Computed values

compound & space group & theory & result \\
\hline
tetragonal As1 Br1 Cl2 Sr3 & P4/mmm & DFT-HSE06 & theoretical minimum vertical gap between the valence and conduction bands 2.25 eV; theoretical band gap including spin-orbit coupling 2.21 eV \\
ZnTa4Te4Se4 & F-43m & DFT-HSE06 & theoretical minimum vertical gap between the valence and conduction bands 1.04 eV; theoretical band gap including spin-orbit coupling 0.52 eV; theoretical minimum direct band gap with spin-orbit coupling 0.92 eV \\
monoclinic F4 K1 O1 V1 & P2$_{1}$/c & DFT-r2SCAN & theoretical minimum vertical gap between the valence and conduction bands 3.83 eV \\
rhombohedral Cl6 Cs1 Ir1 & R-3m & DFT-HSE06 & theoretical minimum vertical gap between the valence and conduction bands 0.93 eV \\